DFT results

Within r²SCAN, AcRh$_2$Si (actinium rhodium silicide) (Cmcm) is found to have an electrons per atom (filled shells, Ac 6d) of 2.1, a band centre from the Fermi level (filled shells, Ac 6d) of -2.81 eV, an electrons per atom (filled shells, Ac 5f) of 0.5, a band centre from the Fermi level (filled shells, Ac 5f) of -2.50 eV, an electrons per atom (filled shells, Rh 4d) of 8.4 and a band centre from the Fermi level (filled shells, Rh 4d) of -2.64 eV.
Within r²SCAN, K$_3$LuSi$_3$O$_9$ (Pmn2$_1$) is found to have an energy above hull of 2 meV/atom, a cohesive energy of 5.85 eV/atom and a density of 3.40 g/cm³.